{"formula": "isolated neutral Ru–Lu diatomic system", "case": "most stable electronic state found, E = 0 for the dissociated atoms", "xc": "scalar-relativistic MP2", "remark": "not checked against measurements; far from CCSD(T), as second order isn't enough", "interaction energy (1.4 Å apart) [eV]": 20.55}
{"formula": "non-crystalline SiO2 carrying 4.1 OH per nm² of surface", "case": "C atom (in C7H6O; bonded to H, O and C, and to O of the surface) of reacted benzaldehyde (inserted into a surface Si-O bond), surface coverage 0.69 nm⁻²", "xc": "HSE06 ΔSCF on r2SCAN+rVV10 geometries", "remark": "its lab check passed, but had no case like this; one small patch, and a learned potential made the glass; the surface is metastable, as it has a lower form; other products may be lower", "core-level C 1s binding energy (from the vacuum level of the adsorbate-free surface, calibrated to one measured line) [eV]": 294.20}
{"formula": "alpha-MoTe2", "case": "Zr_Mo", "xc": "r2SCAN+rVV10 with HSE06 band edges", "remark": "less sure for a partly filled d or f shell", "transition level above valence band (0/-1) [eV]": 0.39, "transition level below conduction band (0/-1) [eV]": 0.80, "transition level above valence band (-1/-2) [eV]": 0.68, "transition level below conduction band (-1/-2) [eV]": 0.51}
{"formula": "Mo((CH3)3CN)2(N(CH3)2)2 adsorbed on Mo(110) precovered with 4.6 O per nm²", "case": "periodic surface cell of 1.75 square nanometres", "xc": "r2SCAN+rVV10//rev-vdW-DF2", "remark": "the same calculation in rev-vdW-DF2 missed its lab check on clean surfaces", "adsorption energy (negative if bound) [eV]": -4.72, "change in adsorption energy from the clean surface (positive if weaker) [eV]": 0.56}
{"formula": "magnesium oxide MgO", "case": "Au_Mg, atoms exchanged with reservoirs of the pure elements", "xc": "hybrid DFT (HSE06)", "remark": "not checked against measurements", "formation energy with Fermi level in mid gap [eV]": 8.35, "most stable charge with Fermi level in mid gap [e]": 0.00, "formation energy with Fermi level at valence band top (charge +3) [eV]": 3.88, "formation energy with Fermi level at valence band top (charge +2) [eV]": 4.61, "formation energy with Fermi level at valence band top (charge +1) [eV]": 5.95, "formation energy with Fermi level at valence band top (charge 0) [eV]": 8.35}
{"formula": "Al/P co-doped tetragonal Hf0.5Zr0.5O2 (P42/nmc) with 9.38% Al and 9.38% P on the cation sites", "case": "cell and ions relaxed to zero stress, single Hf13Zr13Al3P3O64 SQS cell", "xc": "hybrid DFT (HSE06)", "remark": "the same calculation in r2SCAN+rVV10 missed its lab check; the tetragonal cell is distorted, and is tetragonal only on average", "mean static permittivity (at fixed strain)": 24.5, "lowest principal static permittivity (at fixed strain)": 19.8, "middle principal static permittivity (at fixed strain)": 25.4, "highest principal static permittivity (at fixed strain)": 28.1}
{"formula": "HI on Si-terminated NiSi2(111)", "xc": "r2SCAN+rVV10//rev-vdW-DF2", "remark": "the same calculation in rev-vdW-DF2 missed its lab check; some starts fell apart, so it may be short-lived", "adsorption energy (negative if bound) [eV]": -0.27}
{"formula": "gaseous AlH2(OH2)⁺", "case": "singlet, cation of: aquadihydridoaluminium", "xc": "ωB97X-D3(BJ)", "Al-H distance (center to ligand) [Å]": 1.550, "Al-O distance [Å]": 1.885, "H-Al-H angle [degrees]": 148, "H-Al-O angle [degrees]": 106}
{"formula": "N at the asymmetric 104° grain boundary (2 -3 5)/(-1 0 -1) in MnP-type NiSi", "case": "lowest-energy configuration from the search, coverage 3.16 nm⁻²", "xc": "DFT (r2SCAN)", "remark": "the solute changed the boundary's structure; a lower structure may exist; may depend on the cell's size", "shortest N-Si distance [Å]": 1.67, "mean Bader charge of the N solute atoms [e]": -2.33, "mean Voronoi volume of the N solute atoms [Å³]": 10.4}
{"formula": "clean W(110) surface", "case": "pentakis(dimethylamido)tantalum adsorbed on a full inhibitor layer of bis(dimethylamino)dimethylsilane (bound by SiMe2(NMe2)2 → SiC4H12N* + C2H6N*; 1.3 per nm²), less one molecule per cell,, 1.48 nm² slab cell, gas phase at 10 Pa", "xc": "transition-state theory on r2SCAN+rVV10", "remark": "not checked against measurements; with estimated vibrations", "log10 of the equilibrium fractional coverage by the intact molecule, ignoring reactions (250 °C)": -4.8}
{"formula": "surface reaction Me-amd(ads) + H2O(ads) → HMe-amd(ads) + OH(ads) on Ir(111)", "case": "HMe-amd: N,N'-dimethylacetamidine, Me-amd: N,N'-dimethylacetamidinate", "xc": "r2SCAN+rVV10//rev-vdW-DF2", "remark": "the same calculation in rev-vdW-DF2 missed its lab check", "activation barrier from the separately adsorbed reactants [eV]": 0.37}
{"formula": "wurtzite CdS", "sg": "P6_3mc", "case": "C_S", "xc": "hybrid DFT (HSE06)", "remark": "a charge may not be stable; a further charge may be stable", "lowest stable charge [e]": -2}
{"formula": "Ru", "sg": "P6_3/mmc", "case": "freestanding 0.7-nm-thick (10-10)-oriented thin film, [1-210] transport at 300 K, ordered oxygen adlayer of 8.7 atoms per nm² on top of a slab of 6 atomic layers, each face cut at a plane of ruthenium 0.78 Å above the next plane", "xc": "PBEsol on rescaled r2SCAN geometries", "remark": "not checked against measurements; functionals differ widely on its moments", "ballistic conductance per width [G₀/nm]": 13.1, "ballistic conductance per cross-sectional area [×10¹⁵ S/m²]": 1.45, "ratio to the bulk's ballistic conductance per area": 0.984, "ratio to the bulk's conductivity (at the same constant relaxation time)": 0.603, "share of the ballistic conductance in the majority spin channel [%]": 49, "ratio to the clean film's ballistic conductance (along the same crystal direction)": 0.769}
{"formula": "missing O atom near the interface of amorphous Al2O3 with amorphous SiO2", "case": "at a depth of 2.1 Å in amorphous Al2O3 from interface 1", "xc": "HISS", "remark": "one site in one model; shallow levels aren't counted; a lower structure may be missing", "stable charge with the Fermi level at the VBM of amorphous Al2O3 [e]": 2, "stable charge with the Fermi level at the CBM of amorphous Al2O3 [e]": 0.00}
{"formula": "P-doped Ge (Fd-3m, 3.4×10²⁰ cm⁻³, 0.781 at.% substitutional P)", "case": "periodically repeated neutral dopants, lattice constants fixed at the undoped r2SCAN values, no SOC, L-point conduction band edge", "xc": "TASK on r2SCAN geometries", "remark": "the same calculation in HSE06 missed its lab check; the Fermi level is uncertain; the sampled k-points may miss some valleys", "Fermi level above the valence band edge [eV]": 1.032, "rise of the absorption edge [eV]": 0.347}
{"formula": "wurtzite GaN doped with 12.5% B on the cation sites", "case": "fully relaxed, one Ga42B6N48 SQS, uniform switching through the layered hexagonal (P6_3/mmc) structure", "xc": "HSE06 on r2SCAN+rVV10 geometries", "remark": "not checked against measurements", "switching barrier [meV per formula unit]": 406.0}
{"formula": "Si–O bond scission by HF in water for the SiH2(OH)–OSiH3 cluster model of hydrogen silsesquioxane (HSQ)", "case": "3 additional explicit water molecules, 1 M etchant, associative mechanism", "xc": "ωB97M-V/C-PCM//B3LYP-D4", "remark": "this method missed its lab check", "Gibbs energy barrier at 25 °C (largest rise from the reactants or any minimum reached first) [kJ/mol]": 58.9, "log10 of the Eyring rate per bond in s⁻¹ (25 °C, 1 mol/L of etchant)": 2.5}
{"formula": "bromellite (BeO)", "case": "H_i–F_O pair, charge 0, atom: F with 2 Be at 1.55 to 1.56 Å, part of the defect", "xc": "HSE06 ΔSCF on r2SCAN geometries", "remark": "such values missed their lab check, which had only other elements", "core-level F 1s binding-energy shift (relative to F on O's site at charge +1) [eV]": -2.13}
{"formula": "lanthanum silicide LaSi2", "sg": "I4_1/amd", "case": "V_Si", "xc": "PBEsol + defect scattering theory", "remark": "not checked against measurements", "residual resistivity in the dilute limit (averaged over directions) [μΩ cm per at.%]": 19.2}
{"formula": "gas-phase reaction LaCl2(OtBu) → LaCl2 + OtBu", "xc": "a collision-limit estimate on CCSD(T)//PBE0-D3(BJ)", "remark": "not checked against measurements", "log10 of an upper bound on the high-pressure rate constant in s⁻¹ (200 °C)": -36.7, "log10 of an upper bound on the high-pressure rate constant in s⁻¹ (300 °C)": -27.0, "log10 of an upper bound on the high-pressure rate constant in s⁻¹ (400 °C)": -20.1}
{"formula": "amorphous mixed oxide of indium, gallium and zinc in the atomic proportions 1:3:2", "case": "O atom (neighbours Ga at 1.85 Å (which has 4 O), Zn at 1.90 Å (4 O), Ga at 2.09 Å (5 O); 3.48 Å from the defect) at an O vacancy (charge +2; the missing O was bonded to 3 Ga; nearest metals Ga at 1.7 Å, Ga at 1.9 Å, Zn at 3.1 Å, Zn at 3.3 Å and Ga at 3.4 Å)", "xc": "r2SCAN ΔSCF", "remark": "not checked against measurements; a learned potential made the glass; includes a lasting rearrangement of the glass; without the cell's charged background, about 0.2 eV higher per unit of positive charge", "core-level O 1s binding-energy shift (relative to its element's mean in the defect-free film) [eV]": -0.53}
{"formula": "NiAs-type RhBi", "case": "r2SCAN-optimized geometry", "xc": "hybrid DFT (HSE06)", "remark": "the lattice has imaginary phonons at 295 K in one or more functionals", "product ρλ of resistivity and mean free path (constant mean free path, along a) [×10⁻¹⁶ Ω m²]": 8.54, "product ρλ of resistivity and mean free path (constant mean free path, along c) [×10⁻¹⁶ Ω m²]": 14.0, "product ρλ of resistivity and mean free path (constant mean free path, from the conductivity's mean over directions) [×10⁻¹⁶ Ω m²]": 9.82}
{"formula": "non-crystalline Al2O3 with 7.2 surface OH groups per square nanometer", "case": "reaction [C4H10O3P]* + Ru(tmm)(CO)3 → [C4H10O3P]Ru(tmm)(CO)2* + CO (Ru(tmm)(CO)3 = tricarbonyl(trimethylenemethane)ruthenium) at a full inhibitor layer of butylphosphonic acid (bound by BuPO3H2 + OH* → PC4H10O3* + H2O; 5.4 per nm²), less one molecule per cell,, 1.11 nm² slab cell, gas phase at 10 Pa", "xc": "transition-state theory on r2SCAN+rVV10", "remark": "not checked against measurements; one patch of a glass that a learned potential made; the reference layer relaxed to a lower form; the slab has a lower form; with estimated vibrations", "Arrhenius activation energy of the reaction from the adsorbed state (250 °C) [eV]": 1.65, "log10 of the prefactor of the reaction from the adsorbed state in s⁻¹ (250 °C)": 12.0, "log10 of the rate constant of the reaction from the adsorbed state in s⁻¹ (250 °C)": -3.9, "log10 of the reverse rate constant in s⁻¹ (250 °C)": 10.9, "Arrhenius activation energy of desorption of the gaseous product (250 °C) [eV]": 0.32, "log10 of the prefactor of desorption of the gaseous product in s⁻¹ (250 °C)": 15.1}
{"formula": "aqueous [Co(OH)2(H2O)4]⁺", "case": "octahedral, singlet", "xc": "ωB97M-V/SMD//B3LYP-D4 with no outer waters", "intrinsic atomic orbital charge on Co [e]": 1.46, "mean intrinsic atomic orbital charge per water ligand [e]": 0.17, "mean intrinsic atomic orbital charge per hydroxide ligand [e]": -0.57, "intrinsic atomic orbital charge on the most positive H [e]": 0.442}
{"formula": "Sb substituting for Si at the coincidence interface of tetragonal MoSi2(110) with Ti-terminated TiN(111)", "case": "solute coverage 1 atom per 0.71 nm², 4:9 coincidence cell, 0.1° rotation, TiN strained 0.9% and 0.6%", "xc": "DFT (r2SCAN)", "remark": "not checked against measurements; an idealized interface, with no sites tried inside the TiN; the conductor would break within itself first", "free-surface segregation energy from a substitutional site in bulk MoSi2 (negative if bound) (solute on the MoSi2 fracture surface) [eV]": -2.59}
{"formula": "Al(111)/wz-Al0.67Sc0.33N(0001)/Al(111) heterostructure under short-circuit conditions", "case": "6 cation layers, ordered zigzag chains of the minority cation, mismatch taken up by straining the fcc Al, abrupt interfaces, no domain walls", "xc": "LDA on r2SCAN+rVV10 geometries", "remark": "not checked against measurements; the film is so thin that its interfaces distort its middle; an electrode reconstructed", "out-of-plane electric field in the film (negative if it opposes the polarization) [MV/cm]": 1.2}
{"formula": "N_O defect in a-In-Ga-Zn-O with a cation ratio of In:Ga:Zn = 4:2:3", "case": "n-type limit (EF at the CBM), chemical potentials set by ½N2 and ½O2, original first shell of the O site: Zn at 1.90 Å, In at 2.05 and 2.19 Å", "xc": "hybrid DFT (HSE06)", "remark": "a learned potential made the glass; not checked against measurements, and a related check on crystals missed; one site in one model; may include the glass's own relaxation", "formation energy (charge +1) [eV]": 4.99, "formation energy (charge -1) [eV]": 3.91}
{"formula": "aqueous oxidation of the Si-Si bond of SiH2(SiH3)-SiH3 (a cluster model of silicon) by H2O2 with F⁻", "case": "nonconcerted oxidation, 3 additional explicit H₂O, 1 M preformed etchant complex", "xc": "ωB97M-V/SMD//B3LYP-D4", "remark": "this method missed its lab check", "gas-phase electronic part of the Gibbs energy barrier at 25 °C [kJ/mol]": 8.5, "continuum solvation part of the Gibbs energy barrier at 25 °C [kJ/mol]": 56.7, "zero-point part of the Gibbs energy barrier at 25 °C [kJ/mol]": -4.9, "thermal enthalpy part of the Gibbs energy barrier at 25 °C [kJ/mol]": 2.4, "entropic (-TΔS) part of the Gibbs energy barrier at 25 °C [kJ/mol]": 43.2}
{"formula": "gas-phase dissociative ionization e⁻ + Ru(allyl)Br(CO)3 → RuBr(CO)3 + allyl⁺ + 2 e⁻", "xc": "PBE0-D3(BJ)//ωB97X-D3(BJ)", "remark": "not checked against measurements", "thermochemical threshold energy at 0 K [eV]": 10.66}
{"formula": "amorphous mixed oxide of indium, gallium and zinc in the atomic proportions 2:2:1", "case": "Ga atom (bonded to 4 O; 2.95 Å from the defect) at interstitial H (charge -1; as a hydroxyl; nearest metals Zn at 2.5 Å, Ga at 2.5 Å, In at 2.8 Å, Zn at 2.8 Å and In at 3.0 Å)", "xc": "DFT (r2SCAN)", "remark": "not checked against measurements; a learned potential made the glass; metals trap two of the electrons, and in HSE06 such forms are almost never as stable as charge +1; without the cell's charged background, about 0.2 eV higher per unit of positive charge; with the core hole its sign may differ", "initial-state Ga 1s binding-energy shift (relative to its element's mean in the defect-free film) [eV]": -0.13, "initial-state Ga 1s binding-energy shift (relative to the same atom without the defect) [eV]": 0.08}
{"formula": "polar Pca2₁ HfO2 with cation-site V and anion-site N fractions of 6.25% and 3.12% respectively", "case": "cell and ions relaxed to zero stress, single Hf30V2O62N2 SQS cell", "xc": "DFT (r2SCAN)", "remark": "not checked against measurements", "calculated band gap (counting any defect levels) [eV]": 2.3}
{"formula": "isolated neutral Ge–Kr diatomic system", "case": "most stable electronic state found, E = 0 for the dissociated atoms", "xc": "scalar-relativistic MP2", "remark": "not checked against measurements", "interaction energy (1.4 Å apart) [eV]": 29.25, "interaction energy (1.5 Å apart) [eV]": 19.97, "interaction energy (1.6 Å apart) [eV]": 13.66, "interaction energy (1.8 Å apart) [eV]": 6.427, "interaction energy (2 Å apart) [eV]": 3.012, "interaction energy (2.2 Å apart) [eV]": 1.369}